DFT results

Within LDA, the neutral silicon self-interstitial in Zr3Ge2SiN8 in Imm2 (28-atom simulation cell) (remark: doubtful: the cells may differ in a second way, such as a distortion that only some of them made, so their differences needn't come from the stated change) is found to have a calculated widest gap near the Fermi level of 0.714 eV and a calculated gap between filled and empty levels of 0.714 eV. the CaPdCuGa2 (100) surface in I-4m2 (8.5 Å thick film) was studied in HSE06 (remark: doubtful), where its density of states within about 0.2 eV of the Fermi level equals 0.366 states/eV per atom. A germanium atom occupying a phosphorus lattice site (site 1 of 6) in In4Ga3P6As in R3m (1/18 substitution) was studied in r²SCAN+rVV10, where its substitution energy equals 1.30 eV. Within MACE-MPA-0 (machine-learned potential), Fe substituting for Sc in Sc2C in P-3m1 (1 in 18) is found to have a substitution energy of 1.08 eV. CoCu3Ni in Cm was studied in HSE12s (remark: doubtful: it relaxed to a cell whose proportions differ from the given one's by over 8%), where its calculated band gap equals 0.00 eV. Within LDA, a gallium atom occupying a tin lattice site (site 2 of 4) in Sn2Si2Ge3 in Cm (1/12 substitution) (remark: doubtful: it includes the strain energy of another functional's geometry) is found to have a substitution energy of -0.24 eV. the TaVO5 (100) surface in P4/n (3.4 Å thick film) was studied in r2SCAN (remark: doubtful: it includes the strain energy of another functional's geometry), where its surface energy equals 1.66 J/m². Cs2SnCl2At2 in I4/mmm was studied in HSE06, where its calculated smallest direct gap equals 2.122 eV and its hole mass (harmonic mean over directions) equals 0.342 m_e.